Calculated properties

When SrMoS4 (I41/amd) is calculated with hybrid DFT (HSE06), the calculated density is 2.937 g cm⁻³, the average nearest-neighbor distance is 2.319 angstrom, the unit-cell parameter a is 9.615 angstrom, the c-axis lattice parameter is 7.630 angstrom and the average distance from the S site to the atoms in its nearest-neighbour shell is 2.169 angstrom.
When Cd2Hg2S3Se (Pm) is calculated with hybrid DFT (HSE06), the theoretical Eg is 0.9 eV.